We ran MS-B86bl on potassium astatide in P63/mmc and found that its calculated VBM–CBM gap is 3.7 eV.